[r²SCAN+SOC] (10-10) Zr2Ta3Ir surface [P63/mmc], thickness t = 9.5 Å: calculated band gap = 0.00 eV
[TM] Zr2TiNi9 [P4/mmm], neutral Zr vacancy, 48-atom cell, from the pure elements (remark: doubtful: it includes the strain energy of another functional's geometry): formation energy = 3.35 eV
[r²SCAN+D3(BJ)] Hf2VS3Se3 [Cm], isolated sheet, 2L: work function = 6.03 eV
[DFT-r2SCAN] BaBiO3 [R3], lead on the bismuth site (site 2 of 2), on 1 of 8 sublattice sites: lattice constant a = 6.093 Å, lattice constant c = 16.89 Å, mean distance from the doped site to its 6 nearest neighbours = 2.221 Å, change in volume per atom = -0.382 %
[PET-OMat-S (machine-learned potential)] Ag3CuAl2 [P3m1], zinc on the aluminum site (site 2 of 2), on 1 of 8 sublattice sites: substitution energy = -0.02 eV
[DFT-HSE06] ScTiNi4AlGa [Imm2] (remark: doubtful: it includes the strain energy of another functional's geometry): energy of mixing from ScTiNi4Al2 and ScTiNi4Ga2 in the P-6m2 structure = -1.502 meV/atom
[HISS] ScBiSb2Se6 [Cm], isolated sheet, 2L: calculated band gap = 0.94 eV
[LDA+SOC] HfTaB4 [P6/mmm], vanadium on the hafnium site, on 1 of 4 sublattice sites: density of states within about 0.4 eV of the Fermi level = 0.306 states/eV per atom, net spin moment of the cell = 0.004 μB, largest spin moment on one atom = 0.003 μB
[r²SCAN+rVV10] C54 RuAl2, iron on the aluminum site, on 1 of 32 sublattice sites: substitution energy = 1.87 eV
[DFT-r2SCAN] CaPbSn2Te2S2 [Imma]: mean distance from S to its 6 nearest neighbours = 3.092 Å
[HISS] CaAu2AgZn2 [P-3m1]: density of states within about 0.4 eV of the Fermi level = 0.316 states/eV per atom
[DFT-HSE06] (110) Y4ScCu5 surface [P4/mmm], thickness t = 4.8 Å: calculated band gap = 0.00 eV